Simulation summary

yttrium hafnate pyrochlore | DFT (r2SCAN) | modulus of rigidity (G): 103 GPa | Young modulus: 260 GPa
B1 Li1 O4 Si1 in I-4 | DFT (r2SCAN) | modulus of rigidity (G): 77 GPa | Young modulus: 184 GPa
Cr1 Ru1 Y1 in Imma | DFT (r2SCAN) | modulus of rigidity (G): 29 GPa | Young modulus: 81 GPa
Ba6 Hf4 Ir1 O36 Ta7 Tl6 in P-3m1 | DFT (r2SCAN) | modulus of rigidity (G): 104 GPa | Young modulus: 263 GPa
Mg1 O6 Sn2 V1 in R-3 | r2SCAN+U | modulus of rigidity (G): 81 GPa | Young modulus: 208 GPa
Sr2MnWO6 in P21/c | r2SCAN+U | modulus of rigidity (G): 64 GPa | Young modulus: 166 GPa
MoH2F8 in P1 | DFT (r2SCAN) | modulus of rigidity (G): 4 GPa | Young modulus: 9 GPa
Cu1 O3 Sc1 in R3c | DFT (r2SCAN) | modulus of rigidity (G): 77 GPa | Young modulus: 203 GPa
Co2HfSi in Fm-3m | DFT (r2SCAN) | modulus of rigidity (G): 90 GPa | Young modulus: 236 GPa
arsenic selenide in P2<sub>1</sub>/m | r2SCAN+D4 | modulus of rigidity (G): 16 GPa | Young modulus: 38 GPa [observed: As2Se3 (amorphous): shear modulus = 6.87 GPa (glass, listed for glass transition range); As2Se3 (amorphous, glass): Young's modulus = 18.3 GPa]
Mg1 S4 Sb2 in Fd-3m | DFT (r2SCAN) | modulus of rigidity (G): 21 GPa | Young modulus: 56 GPa
SrMg2Se4 in Immm | r2SCAN+rVV10 | modulus of rigidity (G): 24 GPa | Young modulus: 62 GPa